First-principles data

IrPtAlSi₃ [No. 160] by r²SCAN => magnetization M 0.00 μB/atom
Sr5CuIn2 [Ima2] by r²SCAN => magnetization M 0.03 μB/atom
HfTi2O6 [Fddd] by r²SCAN => magnetization M 0.00 μB/atom
LT-LiCoO₂ by r²SCAN => magnetization M 0.00 μB/atom